ωB97X-D3(BJ) run on gaseous SbCl3(NMe3), name: trichloro(trimethylamine)antimony finished: center-to-ligand d_min(Sb–Cl) = 2.339 Å, maximum centre-to-ligand Sb–Cl distance = 2.378 Å, r(Sb-N) = 2.599 Å, θ_min(Cl–Sb–Cl) = 92 °, maximum Cl-Sb-Cl angle = 99 °, smallest Cl–Sb–N bond angle = 82 °